HfO2 (No. 29), Y–Al defect pair (Y_Hf–Al_Hf), charge -1, spin 1/2, about C1 symmetry, nucleus: Hf with 7 O at 2.06 to 2.30 Å, 3.58 Å from the atom with the most spin by PBEsol on HSE06 geometries (remark: this charge is never the stable one; the electron may be partly the host's own) -> net spin on the atom (in its Voronoi cell) -0.001 electrons
GaP, Sb dopant on a Ga site (Sb_Ga), charge -1, spin 1/2, about C3v symmetry, nucleus: P with 3 Ga at 2.33 to 2.34 Å, 2.99 Å from the atom with the most spin by DD-PBE0 on HSE06 geometries -> net spin on the atom (in its Voronoi cell) 0.123 electrons
3C-SiC (No. 216), Zn dopant on a Si site (Zn_Si), 3C polytype, charge +1, spin 3/2, about Td symmetry, nucleus: Si with 4 C at 1.88 to 1.89 Å, 4.64 Å from the atom with the most spin, mean of 12 alike by PBEsol on HSE06 geometries -> net spin on the atom (in its Voronoi cell) 0.005 electrons
Si, Mn–Ga defect pair (Mn_i–Ga_Si), charge 0, spin 2, about Cs symmetry, nucleus: Si with 4 Si at 2.34 to 2.43 Å and 1 Mn at 2.45 Å, 2.45 Å from the atom with the most spin by PBEsol on HSE06 geometries -> net spin on the atom (in its Voronoi cell) 0.068 electrons